BeCN2 (space group I-4m2) was studied in a calculation of effective masses (r2SCAN on HSE06's structure, without spin-orbit coupling), where its direction-averaged hole mass equals 0.82 m_0, its conduction-band density of states effective mass equals 1.66 m_0, its smallest principal value of the conduction-band effective mass tensor equals 0.36 m_0, its heaviest principal electron mass equals 1.68 m_0, its energy separation to the next conduction band at the CBM equals 2.47 eV and its hole DOS mass equals 2.61 m_0.

tetragonal K2MgH4 (space group I4/mmm) was studied in a fit to the RPA's screening (on r2SCAN's bands), where its range-separation parameter μ equals 1.20 Å⁻¹.

Within optB86b-vdW, orthorhombic mercury(II) chloride (space group Pnma) is found to have an enthalpy of formation of -0.8 eV atom⁻¹. When it is measured, the formation enthalpy is -55 kcal/mol, or -0.795 eV/atom (HgCl2 type, 298 K).

Within the Bethe-Salpeter equation (on r2SCAN's bands), tetragonal K2(BH4)Cl (space group P-4m2) is found to have a lowest singlet exciton binding energy from the Bethe–Salpeter equation of 1.597 eV, an energy of the first bright exciton relative to the lowest singlet exciton of 0.000 meV, a total oscillator strength of the lowest bright exciton of 5.24 per nm³, an oscillator strength f of the lowest-energy bright exciton, maximized over light polarization of 7.9 per nm³ and an exciton singlet–triplet splitting of 258.7 meV.